Compound  Space group  System  Method  Result
MgYAuCu  No. 216  -  PBEsol  density of states within about 0.2 eV of the Fermi level 0.650 states/eV per atom; mean Fermi velocity 5.606 10⁵ m/s; shear modulus (Hill average) 20.92 GPa; Young's modulus (Hill average) 58.09 GPa; elastic constant C11 114.0 GPa; elastic constant C12 73.14 GPa
RuB<sub>2</sub>  -  (110) thin film, approx. thickness 7 Å, P instead of the outermost B  LDA  density of states within about 0.2 eV of the Fermi level 0.463 states/eV per atom
PuRh<sub>3</sub> (111) surface  No. 221  4.5 Å thick film  PBEsol  density of states within about 0.2 eV of the Fermi level 4.049 states/eV per atom
Sc<sub>3</sub>Hf<sub>2</sub>N<sub>4</sub> (001) surface  No. 12  13.4 Å thick film  r2SCAN+SOC  density of states within about 0.2 eV of the Fermi level 0.449 states/eV per atom